{"compound": "Cl diffusion along the coincidence interface of W(001) with TiN(001)", "system": "matched at 8:9 surface cells, rotated by 45°, TiN strained by -0.2% and -0.2%", "method": "r2SCAN", "remark": "this method missed its lab check; an idealized interface", "E_m(Cl_W–V_W) along [010] [eV]": 3.19, "E_m(Cl_W–V_W) along [-100] [eV]": 3.19, "E_m^[010] (Cl interstitial/interstitialcy) [eV]": 2.89}